- α-cristobalite SiO2(101) with 4.9 single silanols per nm², after adsorbing 2.5 HCl per nm², 1.63 nm² cell: HSE06//r²SCAN+rVV10 E_VBM − E_vac of the slab -8.32 eV, vacuum-aligned CBM energy of the slab -1.95 eV
- hydrolysis of the Si–O bond of Si(OH)3-OGe(OH)3 (a cluster model of SiGe oxide) in aqueous solution, 3 further explicit waters, in pure water, associative path: ωB97M-V/SMD//B3LYP-D4 (remark: this method missed its lab check) ΔE_elec of the reactant complex vs. separated reactants -60.9 kJ/mol, electronic energy change from the separated reactants to the first transition state (forming the Si-O bond) -11.2 kJ/mol, relative electronic energy of the first intermediate (adduct, separated reactants = 0) -14.9 kJ/mol, E_el(TS2, 2 H transfers) − E_el(separated reactants) 13.6 kJ/mol, electronic energy of the second intermediate (adduct) relative to the isolated reactants 4.0 kJ/mol, electronic energy ΔE of the third TS (transfer of H) measured from the isolated reactants 10.0 kJ/mol
- polar orthorhombic (Pca21) Hf0.5Zr0.5O2 with Al on 12.5% of the cation sites, Ti on 6.25% of the cation sites and compensating vacancies on 3.12% of the O sites, stress-free, one quasi-random Hf13Zr13Al4Ti2O62 cell: HSE (remark: not checked against measurements; the polar phase is strongly distorted; a more distorted form of the stress-free polar phase is lower; uncertain, as one strain is very soft) Hill bulk modulus, B_H 99 GPa, Hill shear modulus, G_H 62 GPa
- aqueous cleavage of the Al-O bond of [Al(OH)3-OSi(OH)3]⁻ (a cluster model of a silicate of Al) by HF with H3O⁺, 3 further explicit waters, etchant at 1 mol/L, its parts already together, a path on which the metal first binds the new group: ωB97M-V/SMD//B3LYP-D4 (remark: this method missed its lab check; the metal has fewer neighbors than in many solids, so may react far more easily than its film; the metal may hold too few waters; ωB97M-V's barriers on metals are below measured ones; forms with a further bridge, which can be much lower, were left out) free energy of activation ΔG_act (25 °C, max. rise from reactants or any prior minimum) 40.5 kJ/mol, common logarithm of the transition-state theory (TST) rate per bond per second with 1 molar pre-associated etchant at 25 °C 5.7
- a free-standing (010) film of 6 cation layers cut from polar orthorhombic (Pca21) HfO2, polar axis c, with 2 × (O replaced by 2 F) on each face per 26 Å² cell: one-shot HSE06 on r²SCAN+rVV10 orbitals and geometries (remark: not checked against measurements; the k-mesh can miss a band edge) electron affinity from the bulk CBM, averaged over both surfaces 2.16 eV
- reaction Al(dmap)(CH3)* → Al(dmap)* + CH3* on Cu(111), dmap: 1-dimethylamino-2-propoxide: rev-vdW-DF2 transition-state Al–C bond length for the bond being broken 2.83 Å, ν‡ (magnitude of the imaginary frequency, fixed slab) 92 1/cm, Q_ads^TS (Bader, net) 0.64 e, change in forward activation energy on including zero-point energy -0.03 eV
- BH3 on acac-precovered Rh(111) (1.3 acac/nm²), 1.57 nm² cell, acac: acetylacetonate: r²SCAN+rVV10//rev-vdW-DF2 (remark: the same calculation in rev-vdW-DF2 missed its lab check on clean surfaces; the slab's lower magnetic state isn't used) adsorption energy E_ads (negative = bound) -3.01 eV
- gas-phase ion-pair dissociation e⁻ + NHBr → NH⁺ + Br⁻ + e⁻: CCSD(T)//ωB97X-D3(BJ) (remark: not checked against measurements; a ground state's spin is unsure; spin-contaminated) thermodynamic threshold energy at 0 K 12.32 eV
- AlN(0001), with NH2 on three in four of the top Al atoms and NH3 on the rest, reaction N-H* + Mo(NtBu)2(NMe2)2 → N-Mo(NtBu)2(NMe2)* + HNMe2 (Mo(NtBu)2(NMe2)2 = bis(tert-butylimido)bis(dimethylamido)molybdenum), 1.00 nm² cell, gas at 10 Pa: transition-state theory on HSE06-D3(BJ)//r²SCAN+rVV10 (remark: r2SCAN+rVV10 missed its lab check on sticking probabilities; a lower path may exist; the polar slab has an unscreened field) log10 of the reactive sticking coefficient at 250 °C -13.2
- intermediate of the gas-phase abstraction RuCl2(CO)3 + H → RuCl(CO)3 + HCl, doublet, with both the old and the new bonds, off the path: PBE0-D3(BJ)//ωB97X-D3(BJ) (remark: not checked against measurements) enthalpy at 298 K with respect to the infinitely separated reactants -175.7 kJ/mol
- BN in #216, B_i defect, charge +2, spin 1/2, about C3v symmetry, nucleus: B with 4 N at 1.53 to 1.60 Å, 2.33 Å from the atom with the most spin, mean of 3 alike: HSE (remark: this charge is never the stable one) C_Q(¹¹B) 0.99 MHz, electric field gradient asymmetry parameter 0.67, integrated spin magnetization in the atom's Voronoi volume 0.023 electrons, N_s↑ − N_s↓ in the atom's PAW sphere 0.004 electrons, p-projected spin magnetization within the atom's PAW sphere 0.013 electrons
- bare (111)-oriented iridium surface, Cl atom (in Cl3Si; bonded to Si, and to Ir of the surface) of reacted SiCl4 (split into Cl3Si (on Ir) and Cl (on Ir)), coverage 0.98 per nm²: r²SCAN on r²SCAN+rVV10 geometries (remark: other products may be lower) ground-state QTAIM charge of Cl -0.62 e, QTAIM charge of Cl in the presence of the core hole, including the hole's charge -0.06 e, screening electrons gained by the adsorbate with the core hole (Bader count, which overstates charge transfer) 0.69
- Si₃≡C• defect near the nitrided SiO2/4H-SiC interface on the (0001) and (000-1) faces, 1.0 Å into the 4H-SiC from interface 2, the C face, (000-1), of 4H-SiC against nitrided SiO2: HISS (remark: one site in one model; the same calculation in HSE06 failed its lab check) (0/-1) charge transition level above the VBM of 4H-SiC 2.13 eV
- elementary step Al(C2H5)3Br* + TaBr4* → Al(C2H5)2Br* + Ta(C2H5)Br4* on Al-terminated Al3Ta(110): harmonic transition-state theory on optB88-vdW//rev-vdW-DF2 (remark: the same calculation in rev-vdW-DF2 missed its lab check on barriers; the barrier may be too low, as DFT didn't follow the whole path) common logarithm of the rate constant of the forward reaction in s⁻¹ per site, at 200 °C and unit coverages -7.6, common logarithm of the rate constant of the forward reaction in s⁻¹ per site, at 300 °C and unit coverages -4.1, common logarithm of the rate constant of the forward reaction in s⁻¹ per site, at 400 °C and unit coverages -1.7, log10 of the reverse rate constant in s⁻¹ at 300 °C, per site at unit coverages 1.9
- an extra H atom in amorphous MoN, in one cell, at the most stable site, with nearby atoms N 1.03, Mo 2.48, N 2.61 Å away, without zero-point energy: r²SCAN (remark: not checked against measurements; a learned potential made the glass) solution energy E_sol at the lowest-energy site (per atom, referenced to H2 gas) -0.34 eV
- GaP in #216, vacancy-type Frank partial dislocation, Burgers vector 1/3⟨111⟩, line along ⟨110⟩, fault plane (111), core structure: 5/7 ring, with every atom fourfold, dipole array with cores 16 Å apart: r²SCAN (remark: not checked against measurements) prelogarithmic energy factor 0.384 eV/Å, excess volume per unit length, mean of the Ga and P cores 1.5 Å³/Å
- single interstitial Ag atom in a-SiO2, mean over cells' lowest sites: r²SCAN (remark: not checked against measurements; a learned potential made the glass) donor level (+1/0) above E_v 4.15 eV, acceptor level (0/-1) above E_v 4.99 eV
- bare Mo(110), surface Mo atom (bonded to H and 10 Mo, and to Si of the adsorbate; 0.1 Å above the adsorbate-free surface's top heavy atom; one of 3 alike) beside the adsorbed product of the step SiH3* → SiH2* + H* (earlier: SiH4 dissociates at its bond to H), coverage 0.89 per nm²: PBEsol ΔSCF on r²SCAN+rVV10 geometries (remark: its lab check passed, but had no case like this; the product may have lower forms) BE(Mo 3d5/2) relative to the Fermi edge with single-line experimental calibration 227.69 eV, Mo 3d5/2 CLS relative to the substrate component -0.21 eV
- CoSi2 in Fm-3m, free-standing 1.12 nm thick (111) film, 11 atomic layers, both faces Si-terminated and cut 1.53 Å above the next Si layer: r²SCAN (remark: not checked against measurements) excess energy with respect to bulk at 0 K with diamond-cubic silicon as the reference for surplus atoms 0.289 eV/atom, 0 K surface excess energy per nominal area with a diamond-cubic silicon reservoir for off-stoichiometric atoms 2.09 J/m2
- F + Ca system (two neutral atoms in free space), lowest electronic state found, head-on collision, by centre-of-mass energy: scalar-relativistic PBE0 (remark: not checked against measurements) closest-approach distance at 1 eV 1.380 Å, closest-approach distance at 3 eV 1.329 Å, closest-approach distance at 10 eV 1.202 Å, closest-approach distance at 30 eV 1.002 Å, closest-approach distance at 100 eV 0.765 Å, closest-approach distance at 300 eV 0.575 Å
- bare Mo(110) vs. a-TiO2 (4.1 OH/nm²), initial uptake of tetrakis(dimethylamido)molybdenum with no inhibitor, precursor at 10 Pa: transition-state theory on rev-vdW-DF2//r²SCAN+rVV10 (no better than guessing on published processes) (remark: this method missed its lab check on sticking probabilities; first steps on ideal surfaces, not a film's selectivity; one patch of a glass that a learned potential made; this approach missed its lab check on selectivity; uptake on Mo(110) may be too high; uptake on TiO2 may be too high) log10 uptake rate on Mo(110) minus log10 uptake rate on TiO2 at 150 °C 0.0, log10 uptake rate on Mo(110) minus log10 uptake rate on TiO2 at 250 °C 0.0, log10 uptake rate on Mo(110) minus log10 uptake rate on TiO2 at 350 °C 0.0
- wurtzite GaN with Be on 8.33% of the cation sites and O on 8.33% of the anion sites, stress-free, one quasi-random Ga44Be4N44O4 cell: GGA-PBEsol (remark: not checked against measurements) c-axis longitudinal speed of sound under open-circuit conditions 8.00 km s⁻¹
- transition state for gas-phase addition of BH3 to MoOCl3 to form MoH(BH2O)Cl3, doublet path, step 2 of 2: ωB97X-D3(BJ) d(B–H) for the bond broken by the reaction 2.30 Å, Mayer bond order of the B–H bond broken in the reaction 0.09, r_Mo–H (bond formed during the reaction) 1.68 Å, Mayer bond order of the new Mo–H bond made by the reaction 0.83, r_B–O (bond formed during the reaction) 1.41 Å, Mayer bond order of the new B–O bond made by the reaction 0.97
- W (110), bare, reaction AlMe3 → C3H8Al* + H* (by C-H scission; AlMe3 = trimethylaluminium) at a full inhibitor layer of bis(dimethylamino)dimethylsilane (bound by SiMe2(NMe2)2 → SiC4H12N* + C2H6N*; 1.3 per nm²), 1.48 nm² cell: r²SCAN+rVV10 (remark: not checked against measurements) energy of the adsorbed products relative to the separated reactants -1.48 eV